First-principles data

r²SCAN gives Cu at the Σ5 (310)[001] symmetric tilt grain boundary in fcc Rh (substituting for Rh, 1.09 solute atoms per nm²) a d_min(Cu-Rh) of 2.42 Å, a Bader charge of the Cu solute of 0.20 e and a dilation normal to the GB plane relative to the clean GB of -0.02 Å.